formula; symmetry; functional; density of states N(E) averaged over approximately EF ± 0.2 eV [states/eV per atom]
RhPt₈; I4/mmm; HSE06; 1.435
NbSn₂Se₃S₃; R3; r²SCAN+D3(BJ); 0.227